DFT results

PET-OMAD-S (machine-learned potential) run on pyrite-type RuS2 finished: bulk modulus B0 = 173 GPa
SevenNet-0 (machine-learned potential) run on In5NP4 (R3m) finished: bulk modulus B0 = 62 GPa
PBEsol run on AgAuBa2O4 (C2/m) finished: bulk modulus B0 = 80 GPa
PBEsol run on Ag2Cd2K2S3Se (P1) finished: bulk modulus B0 = 21 GPa
PET-OMAD-S (machine-learned potential) run on Cd4S5Se3Zn4 (R3m) finished: bulk modulus B0 = 62 GPa
MACE-MPA-0+D3(BJ) (machine-learned potential) run on AgInSeSnTe3 (P1) finished: bulk modulus B0 = 30 GPa
PBEsol run on Mg3SSeTe (Cm) finished: bulk modulus B0 = 46 GPa
SOGGA run on CaInPbSc (F-43m) finished: bulk modulus B0 = 51 GPa